First-principles data

| formula | symmetry | case | theory | density of states within about 0.2 eV of the Fermi energy [states/eV per atom] |
|---|---|---|---|---|
| BaCd2S3 | Cmmm | fixed SrCd2S3 cell | PBE+D3 | 0.085 |